DFT results

Within r2SCAN meta-GGA, a neutral V_Y center in Ag₂Y₇CaGeSi₆As₃ (#160) (μ_Y at the Y-rich limit) is found to have a formation energy of 4.66 eV.
A neutral v_N center in V₃N₂ (#167) (μ_N at the N-rich limit) was studied in r2SCAN meta-GGA, where its formation energy equals 2.56 eV.
Within r2SCAN meta-GGA, a neutral V_O center in Ti₂ScLiO₆ (#146) (μ_O at the O-rich limit) is found to have a formation energy of 6.07 eV.
A neutral V_N center in TiSi₂N₄ (#164) (μ_N at the N-rich limit) was studied in r2SCAN meta-GGA, where its formation energy equals 3.19 eV.
A neutral S vacancy in LaCuS2 (P21/c) (S-rich) was studied in r2SCAN meta-GGA, where its formation energy equals 3.68 eV.
A neutral V_Cu center in Sn₂Al₂CuAs₅ (#5) (μ_Cu at the Cu-rich limit) was studied in r2SCAN meta-GGA, where its formation energy equals 0.96 eV.
Within r2SCAN meta-GGA, a neutral V_Ga center in Ga₃Li₃As₄O₁₂ (#18) (μ_Ga at the Ga-rich limit) is found to have a formation energy of 6.39 eV.
Within r2SCAN meta-GGA, a neutral V_Ga center in Ga₂Cu₂Li₄Cs₄Se₅S₃ (#1) (μ_Ga at the Ga-rich limit) is found to have a formation energy of 3.58 eV.
A neutral V_N center in Mg₃AsN (#167) (μ_N at the N-rich limit) was studied in r2SCAN meta-GGA, where its formation energy equals 4.37 eV.
A neutral O vacancy in Si5O(AsO4)6 (P-31c) (O-rich) was studied in r2SCAN meta-GGA, where its formation energy equals 1.89 eV.
Within r2SCAN meta-GGA, a neutral N vacancy in HfTaN3 (Ibca) (N-rich) is found to have a formation energy of 2.78 eV.
A neutral I vacancy in Cs4AgI3 (P4/mmm) (I-rich) was studied in r2SCAN+rVV10, where its formation energy equals 3.74 eV.
A neutral Ni vacancy in LiZr3NiPt2AlSn2 (Imm2) (Ni-rich) was studied in DFT (PBEsol), where its formation energy equals 2.72 eV.
Within r2SCAN meta-GGA, a neutral V_O center in Nb₄Cu₃O₁₂ (#204) (μ_O at the O-rich limit) is found to have a formation energy of 4.32 eV.
A neutral O vacancy in Sr2NiO4 (I4/mmm) (O-rich) was studied in r2SCAN meta-GGA, where its formation energy equals 0.21 eV.
Within r2SCAN meta-GGA, a neutral V_O center in TiScMnO₄ (#74) (μ_O at the O-rich limit) is found to have a formation energy of 6.01 eV.